| Formula | Symmetry | Theory | ρ<sub>calc</sub> [g cm⁻³] | Decomposition energy (negative if stable) [meV per atom] |
|---|---|---|---|---|
| Li<sub>2</sub>NiF<sub>5</sub> | Immm | r²SCAN+U | 3.17 | 36 |